First-principles data

According to DFT (r2SCAN), Ag3Ge5As6 [I-43m] has a net moment of 0.00 μB/atom. According to DFT (r2SCAN), Ti4VC5 [R-3m] has a net moment of 0.00 μB/atom. According to hybrid DFT (HSE06), Ge4Se [Immm] has a net moment of 0.00 μB/atom. According to r²SCAN+rVV10, Cs2SrCdBiAs [P4/nmm] has a net moment of 0.00 μB/atom. According to DFT (r2SCAN), Ba3SrZr4O12 [P42/nmc] has a net moment of 0.00 μB/atom. At the DFT (r2SCAN) level, InGa2AlBi2Sb2 [Fmm2] shows a net moment of 0.00 μB/atom. According to DFT (r2SCAN), ErZr3Ru4 [Im-3m] (remark: 4f moments left out) has a net moment of 0.00 μB/atom. According to r²SCAN+rVV10, Hg2TeF5 [C2] has a net moment of 0.00 μB/atom. At the DFT (r2SCAN) level, In2GeTe3 [Imm2] shows a net moment of 0.00 μB/atom. At the r²SCAN+U level, FeVO4-II shows a net moment of 0.00 μB/atom. According to r²SCANh, CuScS2 [P3m1] has a net moment of 0.00 μB/atom. At the r²SCAN+rVV10 level, Li5Ir4F [P2/m] (remark: the magnetic order is undecided) shows a net moment of 0.00 μB/atom. At the DFT (r2SCAN) level, Au3TiTa3O11 [R-3c] shows a net moment of 0.00 μB/atom. According to hybrid DFT (HSE06), Li2TiO3 [Immm] has a net moment of 0.00 μB/atom. According to DFT (r2SCAN), Cs2NdReN4 [Pmn21] (remark: 4f moments left out) has a net moment of 0.00 μB/atom. At the DFT (r2SCAN) level, MnCoGe2 [P21] shows a net moment of 0.00 μB/atom.